Simulation summary

Calculations on Ag substituting for Pt in PtAu3 [P-6m2] (1 in 9) with SevenNet-l3i5 (machine-learned potential) yield a substitution energy E_sub of 0.1 eV.
With r2SCAN, we obtain for a silicon-on-phosphorus substitution (SiP) (site 5 of 5) in trigonal ordered InP0.625As0.375 [#156] (1 in 15) a substitution energy E_sub of 1.9 eV.
Calculations on Se substituting for As in AlAs [P42/mnm] (1 in 16) with SOGGA yield a substitution energy E_sub of 0.3 eV.
With PBEsol, we obtain for a carbon-on-phosphorus substitution (CP) in orthorhombic Ni2PO5 [#70] (1 in 4) a substitution energy E_sub of 5.1 eV.
Calculations on a strontium-on-sodium substitution (SrNa) (site 1 of 2) in monoclinic Na2MnSiO4 [#7] (1 in 8) with r2SCAN+rVV10 yield a substitution energy E_sub of 0.1 eV.
With PET-OMat-S (machine-learned potential), we obtain for a tellurium-on-sulfur substitution (TeS) (site 2 of 3) in monoclinic Sr2SiS4 [#11] (1 in 16) a substitution energy E_sub of 1.2 eV.
Calculations on a sulfur-on-selenium substitution (SSe) (site 7 of 8) in triclinic ordered TaW0.5Mo0.5Se4 [#1] (1 in 16) with rVV10 yield a substitution energy E_sub of -0.7 eV.
With r2SCAN+rVV10, we obtain for O substituting for F (4-fold site) in Rb2KMnF6 [I4/m] (1 in 18) a substitution energy E_sub of 2.2 eV.
Calculations on a titanium-on-indium substitution (TiIn) in wurtzite InAs [#186] (1 in 18) with LDA (remark: doubtful: it includes the strain energy of another functional's geometry) yield a substitution energy E_sub of 0.2 eV.
Calculations on Fe substituting for Cu in Mg2NiCu [Fm-3m] (1 in 8) with PBEsol yield a substitution energy E_sub of 1.2 eV.
Calculations on a germanium-on-indium substitution (GeIn) (6-fold site) in inverse spinel MgIn2O4 [#74] (1 in 8) with PBEsol yield a substitution energy E_sub of 0.2 eV.
Calculations on a Bi-for-Al substitution in NbRu2Al [Fm-3m] (1 in 8) with SCAN (remark: doubtful: it includes the strain energy of another functional's geometry) yield a substitution energy E_sub of 4.7 eV.
With PBEsol, we obtain for a hafnium-on-tungsten substitution (HfW) in hexagonal Nb4WC2N3 [#187] (1 in 4) a substitution energy E_sub of -2.5 eV.
Calculations on Zn substituting for Cu in CaY2Cu [P4/mmm] (1 in 8) with PET-MAD-S 1.6 (machine-learned potential) yield a substitution energy E_sub of -0.3 eV.
Calculations on Zn substituting for Mg in Mg3Y3PtPd2 [P31m] (1 in 9) with PBEsol yield a substitution energy E_sub of -0.1 eV.
Calculations on a lead substitutional (PbAl) in tetragonal Al [#139] (1 in 36) with r2SCAN yield a substitution energy E_sub of 1.8 eV.
With PET-OMAD-S (machine-learned potential), we obtain for an yttrium-on-scandium substitution (YSc) (15-fold site) in hexagonal Sc5Si3 [#193] (1 in 30) a substitution energy E_sub of 0.2 eV.
Calculations on a cadmium-on-niobium substitution (CdNb) in cubic Sr2AlNbO6 [#225] (1 in 4) with PBEsol (remark: doubtful) yield a substitution energy E_sub of 12.0 eV.
Calculations on a copper-on-hafnium substitution (CuHf) (6-fold site) in tetragonal Hf3Si2 [#127] (1 in 18) with HSE06 yield a substitution energy E_sub of 3.0 eV.
With PET-OMat-S (machine-learned potential), we obtain for a cadmium-on-zinc substitution (CdZn) in monoclinic BaSr2Zn [#12] (1 in 8) a substitution energy E_sub of -0.3 eV.
Calculations on a vanadium-on-titanium substitution in tetragonal MgTiCu4In2 [#123] (1 in 4) with PET-OMAD-S (machine-learned potential) yield a substitution energy E_sub of 1.3 eV.
With r2SCAN, we obtain for Zr substituting for Zn in Cu2ZnGeTe4 [I-42m] (1 in 4) a substitution energy E_sub of 0.0 eV.
Calculations on a silver-on-palladium substitution (AgPd) (4-fold site) in orthorhombic Ba2YPd3Sb4 [#21] (1 in 9) with PBEsol yield a substitution energy E_sub of 0.3 eV.
With r2SCAN, we obtain for a silicon-on-arsenic substitution (SiAs) (site 6 of 6) in monoclinic ordered In0.5Ga0.5P0.25As0.75 [#6] (1 in 12) (remark: doubtful) a substitution energy E_sub of 1.6 eV.
With r2SCAN, we obtain for B substituting for Te (3-fold site) in Mo3Te4 [R-3] (1 in 16) a substitution energy E_sub of 2.9 eV.
With SOGGA, we obtain for a tantalum-on-hafnium substitution (Ta(Hf)) in rhombohedral Hf2V3Fe [#166] (1 in 8) a substitution energy E_sub of -0.2 eV.
With WC, we obtain for a silicon-on-carbon substitution (SiC) in tetragonal KC [#142] (1 in 16) (remark: doubtful: it includes the strain energy of another functional's geometry) a substitution energy E_sub of 1.2 eV.
Calculations on a silver-on-gallium substitution (AgGa) in tetragonal ZnGa2O4 [#141] (1 in 8) with SevenNet-0+D3(BJ) (machine-learned potential) yield a substitution energy E_sub of 6.1 eV.
Calculations on a selenium-on-sulfur substitution (SeS) (site 3 of 3) in orthorhombic Gd2S3 [#62] (1 in 24) with HSE06 (remark: doubtful: it includes the strain energy of another functional's geometry) yield a substitution energy E_sub of 0.5 eV.
With MACE-MPA-0 (machine-learned potential), we obtain for a gallium-on-platinum substitution (GaPt) in orthorhombic PtNi3 [#65] (1 in 8) a substitution energy E_sub of -0.9 eV.
With r2SCAN, we obtain for a cobalt-on-ruthenium substitution (CoRu) in cubic RuPdGa2 [#225] (1 in 8) a substitution energy E_sub of 0.6 eV.
Calculations on a hafnium-on-lanthanum substitution (HfLa) in tetragonal LaScZn2 [#123] (1 in 8) with r2SCAN yield a substitution energy E_sub of 1.1 eV.